First-principles data

Task: estimate the HSE06 + Boltzmann transport with a constant mean free path result for PdLi₂ [P6/mmm, hexagonal] (r2SCAN structure) (remark: not checked against measurements; the lattice has imaginary phonons at 295 K in one or more functionals).
Answer: transverse orbital magnetoresistance ratio averaged over three axes for field times mean free path of 100 T nm 0.34 %, transverse orbital magnetoresistance ratio averaged over three axes for field times mean free path of 1000 T nm 16 %, longitudinal orbital MR ratio [ρ(B) − ρ(0)]/ρ(0) at Bℓ = 100 T nm, three-axis mean 0.14 % and longitudinal orbital MR ratio [ρ(B) − ρ(0)]/ρ(0) at Bℓ = 1000 T nm, three-axis mean 6.6 %

Task: estimate the r2SCAN + Boltzmann transport with a constant mean free path result for NiLu [Pnma, orthorhombic] (r2SCAN structure, axes b < c < a) (remark: not checked against measurements).
Answer: transverse orbital magnetoresistance ratio averaged over three axes for field times mean free path of 100 T nm 1.0 %, transverse orbital magnetoresistance ratio averaged over three axes for field times mean free path of 1000 T nm 31 %, longitudinal orbital MR ratio [ρ(B) − ρ(0)]/ρ(0) at Bℓ = 100 T nm, three-axis mean 0.68 % and longitudinal orbital MR ratio [ρ(B) − ρ(0)]/ρ(0) at Bℓ = 1000 T nm, three-axis mean 18 %

Q: What does r2SCAN + SOC + Boltzmann transport with a constant mean free path give for ZnNi₂Ge [Fm3̄m, cubic] (r2SCAN structure) (remark: not checked against measurements)?
A: The transverse orbital magnetoresistance ratio averaged over three axes for field times mean free path of 100 T nm is 0.45 %, the transverse orbital magnetoresistance ratio averaged over three axes for field times mean free path of 1000 T nm is 15 %, the longitudinal orbital MR ratio [ρ(B) − ρ(0)]/ρ(0) at Bℓ = 100 T nm, three-axis mean is 0.12 % and the longitudinal orbital MR ratio [ρ(B) − ρ(0)]/ρ(0) at Bℓ = 1000 T nm, three-axis mean is 5.5 %.

Q: What does HSE06 + Boltzmann transport with a constant mean free path give for cubic ReO₃ [Pm3̄m, cubic] (r2SCAN structure) (remark: not checked against measurements)?
A: The transverse orbital magnetoresistance ratio averaged over three axes for field times mean free path of 100 T nm is 0.36 %, the transverse orbital magnetoresistance ratio averaged over three axes for field times mean free path of 1000 T nm is 12 %, the longitudinal orbital MR ratio [ρ(B) − ρ(0)]/ρ(0) at Bℓ = 100 T nm, three-axis mean is 0.098 % and the longitudinal orbital MR ratio [ρ(B) − ρ(0)]/ρ(0) at Bℓ = 1000 T nm, three-axis mean is 2.1 %.

Task: estimate the PBEsol + Boltzmann transport with a constant mean free path result for NiW₂B₂ [Immm, orthorhombic] (r2SCAN structure, axes a < b < c) (remark: not checked against measurements).
Answer: transverse orbital magnetoresistance ratio averaged over three axes for field times mean free path of 100 T nm 3.1 %, transverse orbital magnetoresistance ratio averaged over three axes for field times mean free path of 1000 T nm 75 %, longitudinal orbital MR ratio [ρ(B) − ρ(0)]/ρ(0) at Bℓ = 100 T nm, three-axis mean 1.4 % and longitudinal orbital MR ratio [ρ(B) − ρ(0)]/ρ(0) at Bℓ = 1000 T nm, three-axis mean 26 %

Q: What does PBEsol + Boltzmann transport with a constant mean free path give for AlWB [Cmcm, orthorhombic] (r2SCAN structure, axes c < a < b) (remark: not checked against measurements)?
A: The transverse orbital magnetoresistance ratio averaged over three axes for field times mean free path of 100 T nm is 2.6 %, the transverse orbital magnetoresistance ratio averaged over three axes for field times mean free path of 1000 T nm is 71 %, the longitudinal orbital MR ratio [ρ(B) − ρ(0)]/ρ(0) at Bℓ = 100 T nm, three-axis mean is 1.2 % and the longitudinal orbital MR ratio [ρ(B) − ρ(0)]/ρ(0) at Bℓ = 1000 T nm, three-axis mean is 22 %.

Q: What does r2SCAN + Boltzmann transport with a constant mean free path give for Zn₃La₂Ge₆ [Cmcm, orthorhombic] (r2SCAN structure, axes c < a < b) (remark: not checked against measurements)?
A: The transverse orbital magnetoresistance ratio averaged over three axes for field times mean free path of 100 T nm is 6.1 %, the transverse orbital magnetoresistance ratio averaged over three axes for field times mean free path of 1000 T nm is 120 %, the longitudinal orbital MR ratio [ρ(B) − ρ(0)]/ρ(0) at Bℓ = 100 T nm, three-axis mean is 2.5 % and the longitudinal orbital MR ratio [ρ(B) − ρ(0)]/ρ(0) at Bℓ = 1000 T nm, three-axis mean is 23 %.

Task: estimate the r2SCAN + SOC + Boltzmann transport with a constant mean free path result for ScRuSi [P-62m] (r2SCAN structure) (remark: not checked against measurements).
Answer: transverse orbital magnetoresistance ratio averaged over three axes for field times mean free path of 100 T nm 1.3 %, transverse orbital magnetoresistance ratio averaged over three axes for field times mean free path of 1000 T nm 51 %, longitudinal orbital MR ratio [ρ(B) − ρ(0)]/ρ(0) at Bℓ = 100 T nm, three-axis mean 0.78 % and longitudinal orbital MR ratio [ρ(B) − ρ(0)]/ρ(0) at Bℓ = 1000 T nm, three-axis mean 27 %

Task: estimate the r2SCAN + SOC + Boltzmann transport with a constant mean free path result for Zn₂Sr [Imma, orthorhombic] (r2SCAN structure, axes a < c < b) (remark: not checked against measurements).
Answer: transverse orbital magnetoresistance ratio averaged over three axes for field times mean free path of 100 T nm 3.0 %, transverse orbital magnetoresistance ratio averaged over three axes for field times mean free path of 1000 T nm 71 %, longitudinal orbital MR ratio [ρ(B) − ρ(0)]/ρ(0) at Bℓ = 100 T nm, three-axis mean 1.5 % and longitudinal orbital MR ratio [ρ(B) − ρ(0)]/ρ(0) at Bℓ = 1000 T nm, three-axis mean 22 %

Task: estimate the r2SCAN + Boltzmann transport with a constant mean free path result for Mo₆AgS₈ Chevrel phase (r2SCAN structure) (remark: not checked against measurements).
Answer: transverse orbital magnetoresistance ratio averaged over three axes for field times mean free path of 100 T nm 2.4 %, transverse orbital magnetoresistance ratio averaged over three axes for field times mean free path of 1000 T nm 48 %, longitudinal orbital MR ratio [ρ(B) − ρ(0)]/ρ(0) at Bℓ = 100 T nm, three-axis mean 1.5 % and longitudinal orbital MR ratio [ρ(B) − ρ(0)]/ρ(0) at Bℓ = 1000 T nm, three-axis mean 27 %

Q: What does r2SCAN + SOC + Boltzmann transport with a constant mean free path give for Rh₃LuC [Pm3̄m, cubic] (r2SCAN structure) (remark: not checked against measurements)?
A: The transverse orbital magnetoresistance ratio averaged over three axes for field times mean free path of 100 T nm is 1.3 %, the transverse orbital magnetoresistance ratio averaged over three axes for field times mean free path of 1000 T nm is 75 %, the longitudinal orbital MR ratio [ρ(B) − ρ(0)]/ρ(0) at Bℓ = 100 T nm, three-axis mean is 0.12 % and the longitudinal orbital MR ratio [ρ(B) − ρ(0)]/ρ(0) at Bℓ = 1000 T nm, three-axis mean is 1.3 %.

Q: What does LAK + Boltzmann transport with a constant mean free path give for Ga₉Rh₂ [P2₁/c, monoclinic] (r2SCAN structure, axes b < a < c) (remark: not checked against measurements)?
A: The transverse orbital magnetoresistance ratio averaged over three axes for field times mean free path of 100 T nm is 3.2 %, the transverse orbital magnetoresistance ratio averaged over three axes for field times mean free path of 1000 T nm is 59 %, the longitudinal orbital MR ratio [ρ(B) − ρ(0)]/ρ(0) at Bℓ = 100 T nm, three-axis mean is 1.6 % and the longitudinal orbital MR ratio [ρ(B) − ρ(0)]/ρ(0) at Bℓ = 1000 T nm, three-axis mean is 25 %.

Task: estimate the HSE06 + Boltzmann transport with a constant mean free path result for RuLuGe [Pnma, orthorhombic] (r2SCAN structure, axes b < a < c) (remark: not checked against measurements).
Answer: transverse orbital magnetoresistance ratio averaged over three axes for field times mean free path of 100 T nm 1.4 %, transverse orbital magnetoresistance ratio averaged over three axes for field times mean free path of 1000 T nm 43 %, longitudinal orbital MR ratio [ρ(B) − ρ(0)]/ρ(0) at Bℓ = 100 T nm, three-axis mean 0.72 % and longitudinal orbital MR ratio [ρ(B) − ρ(0)]/ρ(0) at Bℓ = 1000 T nm, three-axis mean 16 %

Q: What does PBEsol + Boltzmann transport with a constant mean free path give for Ba5Ga5Pb [P-6m2] (r2SCAN structure) (remark: not checked against measurements)?
A: The transverse orbital magnetoresistance ratio averaged over three axes for field times mean free path of 100 T nm is 1.9 %, the transverse orbital magnetoresistance ratio averaged over three axes for field times mean free path of 1000 T nm is 46 %, the longitudinal orbital MR ratio [ρ(B) − ρ(0)]/ρ(0) at Bℓ = 100 T nm, three-axis mean is 0.79 % and the longitudinal orbital MR ratio [ρ(B) − ρ(0)]/ρ(0) at Bℓ = 1000 T nm, three-axis mean is 14 %.

Task: estimate the PBEsol + Boltzmann transport with a constant mean free path result for CaPdIn4 [Cmcm] (r2SCAN structure, axes a < c < b) (remark: not checked against measurements).
Answer: transverse orbital magnetoresistance ratio averaged over three axes for field times mean free path of 100 T nm 3.5 %, transverse orbital magnetoresistance ratio averaged over three axes for field times mean free path of 1000 T nm 70 %, longitudinal orbital MR ratio [ρ(B) − ρ(0)]/ρ(0) at Bℓ = 100 T nm, three-axis mean 1.4 % and longitudinal orbital MR ratio [ρ(B) − ρ(0)]/ρ(0) at Bℓ = 1000 T nm, three-axis mean 20 %

Q: What does LAK + Boltzmann transport with a constant mean free path give for B2 RhAl [Pm-3m] (r2SCAN structure) (remark: not checked against measurements)?
A: The transverse orbital magnetoresistance ratio averaged over three axes for field times mean free path of 100 T nm is 0.67 %, the transverse orbital magnetoresistance ratio averaged over three axes for field times mean free path of 1000 T nm is 26 %, the longitudinal orbital MR ratio [ρ(B) − ρ(0)]/ρ(0) at Bℓ = 100 T nm, three-axis mean is 0.077 % and the longitudinal orbital MR ratio [ρ(B) − ρ(0)]/ρ(0) at Bℓ = 1000 T nm, three-axis mean is 1.6 %.

Q: What does HSE06 + Boltzmann transport with a constant mean free path give for Ba3Ga2Al3 [P63/mmc] (r2SCAN structure) (remark: not checked against measurements)?
A: The transverse orbital magnetoresistance ratio averaged over three axes for field times mean free path of 100 T nm is 2.2 %, the transverse orbital magnetoresistance ratio averaged over three axes for field times mean free path of 1000 T nm is 47 %, the longitudinal orbital MR ratio [ρ(B) − ρ(0)]/ρ(0) at Bℓ = 100 T nm, three-axis mean is 1.1 % and the longitudinal orbital MR ratio [ρ(B) − ρ(0)]/ρ(0) at Bℓ = 1000 T nm, three-axis mean is 15 %.

Task: estimate the r2SCAN + Boltzmann transport with a constant mean free path result for IrYGe [Pnma, orthorhombic] (r2SCAN structure, axes b < a < c) (remark: not checked against measurements).
Answer: transverse orbital magnetoresistance ratio averaged over three axes for field times mean free path of 100 T nm 0.57 %, transverse orbital magnetoresistance ratio averaged over three axes for field times mean free path of 1000 T nm 26 %, longitudinal orbital MR ratio [ρ(B) − ρ(0)]/ρ(0) at Bℓ = 100 T nm, three-axis mean 0.32 % and longitudinal orbital MR ratio [ρ(B) − ρ(0)]/ρ(0) at Bℓ = 1000 T nm, three-axis mean 12 %

Task: estimate the LAK + Boltzmann transport with a constant mean free path result for Sn₃GaZr₅ [P6₃/mcm, hexagonal] (r2SCAN structure) (remark: not checked against measurements).
Answer: transverse orbital magnetoresistance ratio averaged over three axes for field times mean free path of 100 T nm 4.3 %, transverse orbital magnetoresistance ratio averaged over three axes for field times mean free path of 1000 T nm 85 %, longitudinal orbital MR ratio [ρ(B) − ρ(0)]/ρ(0) at Bℓ = 100 T nm, three-axis mean 1.8 % and longitudinal orbital MR ratio [ρ(B) − ρ(0)]/ρ(0) at Bℓ = 1000 T nm, three-axis mean 26 %

Task: estimate the r2SCAN + Boltzmann transport with a constant mean free path result for LuAu4 [I4/m] (r2SCAN structure) (remark: not checked against measurements).
Answer: transverse orbital magnetoresistance ratio averaged over three axes for field times mean free path of 100 T nm 1.2 %, transverse orbital magnetoresistance ratio averaged over three axes for field times mean free path of 1000 T nm 33 %, longitudinal orbital MR ratio [ρ(B) − ρ(0)]/ρ(0) at Bℓ = 100 T nm, three-axis mean 0.79 % and longitudinal orbital MR ratio [ρ(B) − ρ(0)]/ρ(0) at Bℓ = 1000 T nm, three-axis mean 21 %

Q: What does PBEsol + Boltzmann transport with a constant mean free path give for Pd₃NaH₂ [Cmmm, orthorhombic] (r2SCAN structure, axes c < a < b) (remark: not checked against measurements)?
A: The transverse orbital magnetoresistance ratio averaged over three axes for field times mean free path of 100 T nm is 0.72 %, the transverse orbital magnetoresistance ratio averaged over three axes for field times mean free path of 1000 T nm is 24 %, the longitudinal orbital MR ratio [ρ(B) − ρ(0)]/ρ(0) at Bℓ = 100 T nm, three-axis mean is 0.41 % and the longitudinal orbital MR ratio [ρ(B) − ρ(0)]/ρ(0) at Bℓ = 1000 T nm, three-axis mean is 10 %.

Task: estimate the PBEsol + Boltzmann transport with a constant mean free path result for C54-TiSi₂ (r2SCAN structure, axes a < b < c) (remark: not checked against measurements).
Answer: transverse orbital magnetoresistance ratio averaged over three axes for field times mean free path of 100 T nm 0.57 %, transverse orbital magnetoresistance ratio averaged over three axes for field times mean free path of 1000 T nm 24 %, longitudinal orbital MR ratio [ρ(B) − ρ(0)]/ρ(0) at Bℓ = 100 T nm, three-axis mean 0.27 % and longitudinal orbital MR ratio [ρ(B) − ρ(0)]/ρ(0) at Bℓ = 1000 T nm, three-axis mean 10 %

Q: What does r2SCAN + Boltzmann transport with a constant mean free path give for Nb₅Ge₃ [I4/mcm, tetragonal] (r2SCAN structure) (remark: not checked against measurements)?
A: The transverse orbital magnetoresistance ratio averaged over three axes for field times mean free path of 100 T nm is 4.4 %, the transverse orbital magnetoresistance ratio averaged over three axes for field times mean free path of 1000 T nm is 68 %, the longitudinal orbital MR ratio [ρ(B) − ρ(0)]/ρ(0) at Bℓ = 100 T nm, three-axis mean is 1.6 % and the longitudinal orbital MR ratio [ρ(B) − ρ(0)]/ρ(0) at Bℓ = 1000 T nm, three-axis mean is 24 %.

Task: estimate the HSE06 + Boltzmann transport with a constant mean free path result for Rh₅B₄ [P6₃/mmc, hexagonal] (r2SCAN structure) (remark: not checked against measurements).
Answer: transverse orbital magnetoresistance ratio averaged over three axes for field times mean free path of 100 T nm 2.5 %, transverse orbital magnetoresistance ratio averaged over three axes for field times mean free path of 1000 T nm 58 %, longitudinal orbital MR ratio [ρ(B) − ρ(0)]/ρ(0) at Bℓ = 100 T nm, three-axis mean 1.3 % and longitudinal orbital MR ratio [ρ(B) − ρ(0)]/ρ(0) at Bℓ = 1000 T nm, three-axis mean 20 %

Q: What does PBEsol + Boltzmann transport with a constant mean free path give for orthorhombic Cu2GeSe3 [Imm2] (r2SCAN structure, axes a < c < b) (remark: not checked against measurements; it has a gap, or nearly one, in some functional, so may be no metal)?
A: The transverse orbital magnetoresistance ratio averaged over three axes for field times mean free path of 100 T nm is 3.1 %, the transverse orbital magnetoresistance ratio averaged over three axes for field times mean free path of 1000 T nm is 89 %, the longitudinal orbital MR ratio [ρ(B) − ρ(0)]/ρ(0) at Bℓ = 100 T nm, three-axis mean is 1.4 % and the longitudinal orbital MR ratio [ρ(B) − ρ(0)]/ρ(0) at Bℓ = 1000 T nm, three-axis mean is 17 %.

Task: estimate the PBEsol + Boltzmann transport with a constant mean free path result for Be₁₇Ta₂ [R3̄m, rhombohedral] (r2SCAN structure) (remark: not checked against measurements).
Answer: transverse orbital magnetoresistance ratio averaged over three axes for field times mean free path of 100 T nm 1.7 %, transverse orbital magnetoresistance ratio averaged over three axes for field times mean free path of 1000 T nm 44 %, longitudinal orbital MR ratio [ρ(B) − ρ(0)]/ρ(0) at Bℓ = 100 T nm, three-axis mean 1.1 % and longitudinal orbital MR ratio [ρ(B) − ρ(0)]/ρ(0) at Bℓ = 1000 T nm, three-axis mean 35 %

Q: What does r2SCAN + SOC + Boltzmann transport with a constant mean free path give for Pt₂YSi₂ [P4/nmm, tetragonal] (r2SCAN structure) (remark: not checked against measurements)?
A: The transverse orbital magnetoresistance ratio averaged over three axes for field times mean free path of 100 T nm is 1.9 %, the transverse orbital magnetoresistance ratio averaged over three axes for field times mean free path of 1000 T nm is 50 %, the longitudinal orbital MR ratio [ρ(B) − ρ(0)]/ρ(0) at Bℓ = 100 T nm, three-axis mean is 0.63 % and the longitudinal orbital MR ratio [ρ(B) − ρ(0)]/ρ(0) at Bℓ = 1000 T nm, three-axis mean is 14 %.

Task: estimate the HSE06 + Boltzmann transport with a constant mean free path result for Ni₂BaGe₂ [I4/mmm, tetragonal] (r2SCAN structure) (remark: not checked against measurements).
Answer: transverse orbital magnetoresistance ratio averaged over three axes for field times mean free path of 100 T nm 0.92 %, transverse orbital magnetoresistance ratio averaged over three axes for field times mean free path of 1000 T nm 25 %, longitudinal orbital MR ratio [ρ(B) − ρ(0)]/ρ(0) at Bℓ = 100 T nm, three-axis mean 0.28 % and longitudinal orbital MR ratio [ρ(B) − ρ(0)]/ρ(0) at Bℓ = 1000 T nm, three-axis mean 4.8 %

Task: estimate the r2SCAN + SOC + Boltzmann transport with a constant mean free path result for AgHf [P4/nmm, tetragonal] (r2SCAN structure) (remark: not checked against measurements).
Answer: transverse orbital magnetoresistance ratio averaged over three axes for field times mean free path of 100 T nm 0.78 %, transverse orbital magnetoresistance ratio averaged over three axes for field times mean free path of 1000 T nm 24 %, longitudinal orbital MR ratio [ρ(B) − ρ(0)]/ρ(0) at Bℓ = 100 T nm, three-axis mean 0.31 % and longitudinal orbital MR ratio [ρ(B) − ρ(0)]/ρ(0) at Bℓ = 1000 T nm, three-axis mean 9.5 %

Q: What does r2SCAN + SOC + Boltzmann transport with a constant mean free path give for Pd₂BaP₄ [I4/mmm, tetragonal] (r2SCAN structure) (remark: not checked against measurements)?
A: The transverse orbital magnetoresistance ratio averaged over three axes for field times mean free path of 100 T nm is 2.9 %, the transverse orbital magnetoresistance ratio averaged over three axes for field times mean free path of 1000 T nm is 86 %, the longitudinal orbital MR ratio [ρ(B) − ρ(0)]/ρ(0) at Bℓ = 100 T nm, three-axis mean is 0.86 % and the longitudinal orbital MR ratio [ρ(B) − ρ(0)]/ρ(0) at Bℓ = 1000 T nm, three-axis mean is 20 %.

Task: estimate the LAK + Boltzmann transport with a constant mean free path result for MgIr3Si7 [R-3c] (r2SCAN structure) (remark: not checked against measurements).
Answer: transverse orbital magnetoresistance ratio averaged over three axes for field times mean free path of 100 T nm 1.7 %, transverse orbital magnetoresistance ratio averaged over three axes for field times mean free path of 1000 T nm 29 %, longitudinal orbital MR ratio [ρ(B) − ρ(0)]/ρ(0) at Bℓ = 100 T nm, three-axis mean 0.84 % and longitudinal orbital MR ratio [ρ(B) − ρ(0)]/ρ(0) at Bℓ = 1000 T nm, three-axis mean 13 %

Task: estimate the PBEsol + Boltzmann transport with a constant mean free path result for Cu2ScAl [Fm-3m] (r2SCAN structure) (remark: not checked against measurements).
Answer: transverse orbital magnetoresistance ratio averaged over three axes for field times mean free path of 100 T nm 0.70 %, transverse orbital magnetoresistance ratio averaged over three axes for field times mean free path of 1000 T nm 38 %, longitudinal orbital MR ratio [ρ(B) − ρ(0)]/ρ(0) at Bℓ = 100 T nm, three-axis mean 0.22 % and longitudinal orbital MR ratio [ρ(B) − ρ(0)]/ρ(0) at Bℓ = 1000 T nm, three-axis mean 4.8 %